First-principles data

[binary-encounter-Bethe (BEB) theory on G0W0 levels//ωB97X-D3(BJ)] gaseous NbF5(PH3), name: pentafluoro(phosphine)niobium (remark: not checked against measurements): total EI cross section (15 eV) = 0.309 Å², total EI cross section (20 eV) = 2.73 Å², total EI cross section (30 eV) = 7.14 Å², total EI cross section (50 eV) = 11.6 Å², total EI cross section (70 eV) = 13.3 Å², total EI cross section (100 eV) = 13.9 Å²
[LAK on r²SCAN geometries] amorphous oxide of In and Ga in the atomic ratio 1:1, O atom (bonded to 2 In and 2 Ga; to 1 In and 2 Ga without the defect; 3.36 Å from the defect) at an O vacancy (charge +2; the missing O was bonded to 2 In and 1 Ga; nearest metals In at 2.1 Å, In at 2.7 Å, Ga at 3.0 Å, Ga at 3.0 Å and Ga at 3.2 Å) (remark: such values missed their lab check; a learned potential made the glass; includes a lasting rearrangement of the glass; the sign means little, as η is near 1): C_Q (e²qQ/h) of ¹⁷O = -2.50 MHz
[HSE06 hybrid DFT] O-deficient site (V_O) with added H close to the a-HfO₂/a-Al₂O₃ interface, within non-crystalline Al₂O₃, 5.0 Å from interface no. 1 (remark: one site in one model; the glass itself may hold the carrier; this method missed its lab check): E(+1/-1) − E_V, with E_V of amorphous HfO₂ = 4.63 eV
[r²SCAN+rVV10] MoO₂Cl₂ on an initially clean (110) surface of GaSb, non-dissociative adsorption, θ = 0.63 nm⁻²: net QTAIM charge of the adsorbate = -0.64 e, E_vac(after adsorption) − E_vac(before adsorption) = 0.34 eV
[r²SCAN-D4/SMD//B3LYP-D4] the aqueous cleavage of the Si-O bond of Si(OH)-O at a corner of the cube Si8O12, whose other corners bear H (a cluster model of SiO2) by HF2⁻, 3 further explicit waters, etchant at 1 mol/L, associative path (remark: this method missed its lab check): Gibbs energy of activation at 25 °C taken as the largest increase from the reactants or any preceding minimum = 47.6 kJ/mol, log10(k_Eyring/s⁻¹) per bond at 25 °C with 1 mol/L etchant = 4.4
[DD-r²SCAN] AlN, substitutional silicon impurity at the aluminum site neighboring a substitutional gallium impurity at the aluminum site, charge-state-specific ground-state geometry (remark: not checked against measurements): Ω_rel for q = -1 with E_F at the valence-band maximum = 6.0 Å^3, relaxation volume at charge -1, Fermi level at the bottom of the conduction band = -1.0 Å^3, strain derivative of the defect formation energy, dE_f/dε, for biaxial tension in the (001) plane, q = -1, E_F at the VBM = -127 meV/%, strain derivative of the defect formation energy for uniaxial stress along [100] (tensile strain positive), charge state -1, E_F at the VBM, minimum over defect orientations = -49 meV/%, max. dE_f/dε over orientations (uniaxial stress ∥ [100], tensile ε > 0, q = -1, E_F = E_VBM) = -38 meV/%
[PBEsol ΔSCF on r²SCAN geometries] hexagonal La₂O₃ (P3̄m1, no. 164), substitutional strontium impurity at the lanthanum site neighboring a substitutional silicon impurity at the lanthanum site, charge -2, atom: O with 1 Si at 1.71 Å, 2 La at 2.50 to 2.57 Å and 1 Sr at 2.75 Å, 1.7 Å from the defect (remark: such values missed their lab check): O 1s binding energy shift with respect to the corresponding site in the pristine bulk = 0.40 eV, O 1s core-level shift with respect to the site-averaged pristine bulk value = 0.53 eV
[optB88-vdW//rev-vdW-DF2] the reaction CH3CH2I* → CH2CH2I* + H* on Ir(111) precovered with 11.6 F per nm², 1.03 nm² cell (remark: the same calculation in rev-vdW-DF2 missed its lab check on clean surfaces' barriers; any barrier to entering the layer is left out): saddle-point energy with respect to the gaseous reactant = -1.39 eV
[r²SCAN on r²SCAN+rVV10 geometries] bare Co(0001), O atom (in C4O4W; bonded to C; one of 3 alike) of the adsorbed product of the step W(CO)5* → W(CO)4* + CO* (earlier: W(CO)6 dissociates at its bond to CO), coverage 1.19 per nm² (remark: the product may have lower forms): ground-state q_Bader(O) = -1.11 e, range (max − min) of O 1s shifts over like atoms in the initial-state approximation = 0.38 eV
[HISS] an O vacancy with added 2 F near the interface of SiO2 on Si0.5Ge0.5(001) strained to Si, 0.3 Å into the Si0.5Ge0.5 from interface 1 (remark: one site in one model; shallow levels aren't counted): stable charge from the valence band maximum to the conduction band minimum of Si₀.₅Ge₀.₅ = 0.00 e
[r²SCAN+rVV10//rev-vdW-DF2] SiH₂I₂* dissociation into SiHI₂* and H* on Si-terminated NiSi₂(111) with 8.7 preadsorbed Cl atoms per nm², 1.15 nm² of surface per periodic cell (remark: the same calculation in rev-vdW-DF2 missed its lab check on clean surfaces' barriers; the surface itself rearranges; the layer rearranges into a higher form than its reference, and a lower one may exist): reaction barrier measured from the adsorbed reactant = 2.27 eV, saddle-point energy with respect to the gaseous reactant = 1.89 eV, ΔΔE_TS (covered − clean, each vs. gas phase) = 1.66 eV
[PBEsol on rescaled r²SCAN geometries] Rh (Fm-3m), cleavage through a sheet of Te on Rh sites in the (111) plane, 4.0 Te per nm² or 1 per 4 primitive cells of the plane, neutral cell, cut between atomic planes 2.19 Å apart (remark: the same calculation in r2SCAN missed its lab check): change in relaxed work of separation per Te atom (bulk-to-surface segregation energy, negative if embrittling) = -1.89 eV, relative change in relaxed work of separation with respect to the pure crystal = -24.9 %
[PBE0-D3(BJ)/SMD//B3LYP-D4] Si–Si cleavage step in silicon wet etching by aqueous HO₂⁻ (cluster model Si(SiH₃)F₂-SiH₃, no O–O cleavage), 3 extra explicit H2O, [etchant] = 1 M, associative pathway (remark: this method missed its lab check; the change with temperature is unreliable; another of the molecules may react from a side branch more easily): log10(k_Eyring/s⁻¹) per bond at 80 °C with 1 mol/L etchant = 4.0
[r²SCAN with HSE06 band edges] Ga₃AlP₄ (P4̄3m, no. 215), substitutional germanium impurity at the gallium site, atomically ordered alloy, each species in equilibrium with its pure elemental phase (remark: not checked against measurements): defect formation energy with E_F halfway between the VBM and CBM = 1.23 eV, preferred defect charge q with the electron chemical potential at mid-gap = 1 e
[HISS] rutile GeO2 (P42/mnm), Ga on Ge's site, net spin 1 μB at charge 0 and 0 μB at charge -1 (remark: such values missed their lab check): effective phonon frequency ħΩ for charge state 0 in the 0/-1 configuration coordinate diagram = 39 meV, E(q = -1, R_eq of q = 0) − E(q = -1, R_eq of q = -1) = 1.57 eV, Huang–Rhys S of the final charge state -1 after a vertical transition at the geometry of charge state 0 = 32, effective phonon frequency ħΩ for charge state -1 in the 0/-1 configuration coordinate diagram = 43 meV, FWHM at 0 K of the luminescence from electron capture by a centre of charge 0 = 0.66 eV
[harmonic transition-state theory on optB88-vdW//rev-vdW-DF2] AlH(CH₃)₂* dissociation to AlH(CH₃)* + CH₃* on Sc-precovered Al₃Sc(111) (Al/Sc termination, 10.3 Sc adatoms nm⁻²), 1.16 nm² of surface per periodic cell (remark: the same calculation in rev-vdW-DF2 missed its lab check on clean surfaces' barriers; an adsorbed state may be short-lived; the program warned about an electronic state; further bonds break past the saddle): log10 of the site-normalized backward rate constant in s⁻¹ at unit coverages, 300 °C = 9.8
[r²SCAN ΔSCF on r²SCAN+rVV10 geometries] (2×1)-reconstructed Si₀.₅Ge₀.₅(100) with each dimer atom capped by a single Cl, C atom (in C4H10AlO; bonded to 3 H and C; one of 2 alike) of reacted AlMe2(OiPr) (split into C4H10AlClO (with Cl from the slab, with no bond to the surface) and CH3 (on Ge)), 0.82 nm⁻² coverage (remark: not checked against measurements; one random arrangement of the alloy; other products may be lower): chemical shift of the C 1s binding energy against C with 3 H and one C as neighbours in the free AlMe2(OiPr) molecule = -0.79 eV, initial-state part of the C 1s shift (relative to C bonded to 3 H and C in gaseous AlMe2(OiPr)) = 0.30 eV, screening (final-state) part of the C 1s binding-energy shift vs. C bonded to 3 H and C in gas-phase dimethylaluminum isopropoxide = -1.09 eV
[r2SCAN meta-GGA] bixbyite In₂O₃, fluorine interstitial defect neighboring a substitutional tin impurity at the indium site, charge-state-specific ground-state geometry (remark: not checked against measurements): defect relaxation volume for q = 0 = 3.9 Å^3, lower bound over defect orientations of the formation energy change per unit tensile biaxial strain in the (001) plane, defect charge 0 = -50 meV/%, maximum dE_f/dε over defect orientations for biaxial tensile strain in the (001) plane, charge state 0 = -33 meV/%, lowest slope of formation energy vs. tensile strain among defect orientations, uniaxial stress along [110], charge 0 = -45 meV/%, rate of change of the formation energy with uniaxial-stress tensile strain along [110], q = 0, highest value over orientations = 17 meV/%
[RPBE on r²SCAN geometries] Ti₂AlC (P6₃/mmc, no. 194), vacancy-assisted gallium migration, substituting for Al, as a complex with a vacant Al site (remark: not checked against measurements): impurity–vacancy binding energy (positive if attractive) = 0.07 eV
[r²SCAN+rVV10] amorphous InGaZnO₄ surface model (OH coverage = 6.9 nm⁻²), gain peak (mostly the symmetric C-H stretch of CH3 bonded to Sn) in the infrared difference spectrum (after less before, reacting groups only, field normal to the surface, 20 cm-1 line width) of the step O-SnMe3* + H2O → O-SnMe2(OH)* + CH4 (earlier: SnMe4 binds at O-H and loses Me as CH4), cell covering 1.2 square nanometres (remark: such values missed their lab check in r2SCAN+rVV10; one small patch, and a learned potential made the glass; the product may have lower forms): ν̃_harm = 3040 cm-1
[r²SCAN+rVV10] HfF4(-111), reaction Hf* + 4 F* + 4 CH4(g) → Hf vacancy + Hf(CH3)4(g) + 4 HF(g) at a top Hf atom (originally bonded to 6 F), 1.78 nm² cell (remark: this method missed its lab check on which materials etch): total reaction energy per atom removed = 12.82 eV
[r2SCAN meta-GGA] TaB₂ (P6/mmm, no. 191), Fᵢ migration (remark: not checked against measurements; the real crystal is probably full of vacancies, unlike this ideal one): E_m in the (001) plane (w/o ZPE) = 0.35 eV, (001) in-plane migration barrier with zero-point correction = 0.34 eV
[PBEsol ΔSCF on r²SCAN+rVV10 geometries] clean (110) surface of RuAl, C atom (bonded to H, 2 C and Zr; one of 5 alike) of intact adsorbed ZrCp(NMe2)3, 1.00 nm⁻² coverage (remark: not checked against measurements; the hole is probably overscreened in this small cell; a charge-transfer final state, so the main line may lie higher): core-level C 1s binding-energy shift (relative to C bonded to H, 2 C and Zr in gaseous ZrCp(NMe2)3, after adding the adsorbate-free surface's work function) = -0.12 eV
[DD-r²SCAN] GaN, nitrogen self-interstitial neighboring a substitutional scandium impurity at the gallium site, overall spin moment 1 μB when the defect charge is 0, 0 μB when it is -1 (remark: such values missed their lab check): E(q = 0, R_eq of q = -1) − E(q = 0, R_eq of q = 0) = 1.02 eV, Huang–Rhys S of the final charge state 0 after a vertical transition at the geometry of charge state -1 = 36, effective phonon frequency ħΩ for charge state 0 in the 0/-1 configuration coordinate diagram = 26 meV, E(q = -1, R_eq of q = 0) − E(q = -1, R_eq of q = -1) = 0.91 eV, Huang–Rhys S of the final charge state -1 after a vertical transition at the geometry of charge state 0 = 19, effective phonon frequency ħΩ for charge state -1 in the 0/-1 configuration coordinate diagram = 44 meV